Computed values

At the PBEsol level, the (010) surface of Ba2SrSn2Sb4 (C2/m) (8.0 Å film) shows a calculated band gap of 0.00 eV.

At the HSE06 level, the (110) face of BaVS3 (barium vanadium trisulfide) (C222_1, No. 20) (17.2 Å thick) shows a calculated band gap of 1.90 eV.

At the PBEsol level, the (10-10) face of ScZnIn (P-62m, No. 189) (13.1 Å thick) shows a calculated band gap of 0.00 eV.

According to HSE06, Sc4BiSe3 (Fmmm, No. 69) has a calculated band gap of 0.00 eV.

According to HSE06, Ru3Ir2Ni (P3m1, No. 156) has a calculated band gap of 0.00 eV.

At the r2SCAN+SOC level, TaV4Mo5 (P4/mmm, No. 123) shows a calculated band gap of 0.00 eV.

At the PBEsol level, Ag5Cu4 (P31m, No. 157) shows a calculated band gap of 0.00 eV.

At the evGW0@r2SCAN level, Cs2HfBr2Cl3I (Fmm2, No. 42) shows a calculated band gap of 5.64 eV.

Experiment gives Mg2GeO4 (spinel, Fd-3m) an optical gap of 5.1 eV (film, spectroscopic ellipsometry). According to HSE06, the (001) face of Mg2GeO4 (magnesium orthogermanate) (Fddd, No. 70) (13.5 Å thick) has a calculated band gap of 4.67 eV.

According to SCAN+rVV10, PdNiAuIn2 (P3m1, No. 156) has a calculated band gap of 0.00 eV.

At the HSE12 level, Hf2ZrS3Se3 (R3) shows a calculated band gap of 1.62 eV.

At the PBEsol level, the (100) face of Ti2RuNiGe2 (Pmn2_1, No. 31) (3.8 Å thick) shows a calculated band gap of 0.00 eV.

Experimentally, TaNi2Al (Fm-3m) has a band gap of 0 eV (Heusler, a metal, no gap). At the HSE06 level, TaNi2Al (Fm-3m) shows a calculated band gap of 0.00 eV.

According to HSE06, In3BiSe (P2_1/m, No. 11) has a calculated band gap of 0.00 eV.

According to HSEsol, the (110) face of Ir3CoSi2 (Pmc2_1, No. 26) (10.4 Å thick) has a calculated band gap of 0.00 eV.

At the HSE06+D3 level, ordered GaAl0.5In0.5Se3 (Cm, No. 8) shows a calculated band gap of 2.30 eV.

According to HSE06, the (110) face of LaBrI2 (P2_1/m, No. 11) (11.6 Å thick) has a calculated band gap of 3.71 eV.

At the r2SCAN+rVV10 level, Co3PtNi3 (P6_3/m, No. 176) shows a calculated band gap of 0.00 eV.

At the PBEsol level, a (100) slab of CuAl8 (slab thickness ca. 8 Å, Miller indices {110} referred to the underlying cubic lattice) shows a calculated band gap of 0.00 eV.

According to PBEsol, the (100) face of YRhBi2 (P4/nmm, No. 129) (9.0 Å thick) has a calculated band gap of 0.00 eV.

According to evGW0@r2SCAN, Mg2Sn3O8 (C2/m, No. 12) has a calculated band gap of 4.91 eV.

According to PBEsol, the (11-20) face of Ca2BiS (R-3m, No. 166) (8.0 Å thick) has a calculated band gap of 0.00 eV.

At the LDA level, Na2InRhSe4 (P2/m, No. 10) (remark: doubtful: the gap is so narrow that the bands may be crossed or inverted) shows a calculated band gap of 0.10 eV.

According to MS-PBEl, HfPdSb (Pnma) has a calculated band gap of 0.00 eV.